HSE12s gives a (100) slab of MnNi₂Zn (I4/mmm) (5.6 Å thick) a maximum local spin moment of 4.382 μB.
r2SCAN gives the (010) surface of Cs2Cd2SPo2 (C2/m) (7.1 Å film) an electron affinity χ of 2.67 eV.
optB88-vdW gives a neutral missing O atom (site 1 of 4) in O₈Si₃Ti (C2) (24-atom host supercell, chemical potentials taken from the elemental phases) (remark: doubtful: it includes the strain energy of another functional's geometry) an energy of formation of 4.94 eV.
r2SCAN+rVV10 predicts that Cd₃STe₃Zn (Amm2) has a theoretical widest DOS gap near the Fermi level E_F of 0.378 eV and a theoretical occupied-unoccupied gap of 0.378 eV.
HSE06 gives a (11-20) slab of PtSbSr (P-6m2) (4.5 Å thick) (remark: doubtful) an average DOS within approximately ±0.2 eV of the Fermi level of 0.591 states/eV per atom.
r2SCAN+D3(BJ) gives a nanosheet of TaTe₂ (P-6m2) (1 layer thick) a mean nearest-neighbour distance of 2.797 Å, a height difference Δz between the highest and lowest atoms of 3.622 Å and an a-axis lattice constant of 3.693 Å.
PBEsol predicts that BaInZn (C2/m) has an average DOS within approximately ±0.4 eV of the Fermi level of 0.673 states/eV per atom.
PBEsol+DMFT predicts that Mo₄SSe₁₅Ti₂W₂ (P1) has a largest paramagnetic-state d-shell local moment at long times of 0.235 μB and a largest instantaneous d-shell moment m_inst of 1.779 μB.
r2SCAN+D3(BJ) predicts that STe₅Zr₂ (Pm) has an average volume per atom of 28.3 Å^3/atom.
r2SCAN predicts that the (110) surface of Pt3Cu (P4/mmm) (5.8 Å film) has a mean nearest-neighbour distance of 2.631 Å, a film thickness measured between the outermost atomic centers of 3.901 Å and a minimum distance between any two atoms of 2.608 Å.
PBEsol predicts that Co₂Cu₃Ni (P3m1) has an a-axis lattice constant of 2.469 Å, a lattice parameter c of 12.35 Å, a D_calc of 9.352 g cm⁻³, a mean nearest-neighbour distance of 2.453 Å and a minimum distance between any two atoms of 2.419 Å.
HSE06 predicts that Al₂As₃In₂Sb (Cm) has a theoretical bandgap energy of 0.81 eV.
HSE06 gives C₃N₆ScY (Cm) (remark: doubtful: it includes the strain energy of another functional's geometry) an excess enthalpy over a mechanical mixture of C2/m Y₂C₃N₆ and C2/m Sc₂C₃N₆ of 11.49 meV per atom.
PBEsol predicts that Ag₂BeS₂SnTe₂ (C2) has a harmonic average of the effective mass of holes over crystal directions of 0.153 m₀ and an excess enthalpy over a mechanical mixture of I-4 BeAg₂SnS₄ and I-4 BeAg₂SnTe₄ of 33.40 meV per atom.
HSE03 gives a (110) slab of Cu₂GaTi (Fm-3m) (6.3 Å thick) a work function φ of 4.60 eV.
PBEsol predicts that a Ge-for-C substitution (next to 1 Mo and 3 Si) in C₅MoSi₃W (R3m) (site fraction 1/20) (remark: doubtful: the average over energy may be far from the value at the Fermi level itself, and can even change the other way) has an average DOS within approximately ±0.4 eV of the Fermi level of 0.388 states/eV per atom.